We ran PBEsol on tetrabasic lead sulfate (Pb5SO8) ((001) biaxial strain, ε = -1%) and found that its energy difference ΔE with respect to the unstrained lattice is 0.658 meV per atom and its mean in-plane stress (negative in compression) is -0.614 GPa.
We ran r²SCAN on Mn3Pt7 in C2/m (-3% uniaxial strain along [010], other dimensions held) and found that its electronic density of states near the Fermi level (within about 0.2 eV) is 0.688 states/eV per atom, its spin polarisation near the Fermi level is 16.01 %, its largest atomic spin magnetic moment is 4.045 μ_B, its energy difference ΔE with respect to the unstrained lattice is 12.85 meV per atom and its uniaxial stress σ (positive in tension) is -9.268 GPa.
We ran MACE-MPA-0 (machine-learned potential) on MnFeCo4Ga2 in No. 160 ((11-20) biaxial strain, ε = +2.4%) and found that its atomic volume is 12.3 Å³ per atom.
When Li5NBr2 in No. 71 (+3% equibiaxial strain in (001), other strain components zero) is calculated with HSE06, the nearest-neighbor distance averaged over all atoms is 2.138 Å, the minimum distance from Li to its nearest neighbors is 1.918 Å and the longest Li–X distance (X = first-shell neighbor) is 2.000 Å.
We ran HSE06 on YbScRh2Te2 in P-4m2 (+0.5% biaxial strain in the (001) plane) and found that its electronic density of states near the Fermi level (within about 0.2 eV) is 0.379 states/eV per atom.
We ran HSE06 on HfNi2Ru4Zn in Amm2 (-0.75% biaxial strain in the (001) plane) and found that its computed Eg is 0.00 eV.
When Ba2CdN2 in I4/mmm (+0.5% uniaxial strain along [110]) is calculated with GLLB-SC, the computed Eg is 1.60 eV.
When 2H-ScCuO2 in No. 194 is calculated with HSE06, the computed Eg is 3.69 eV. Experiment gives ScCuO2 (phase not stated) an optical gap of 3.3 eV.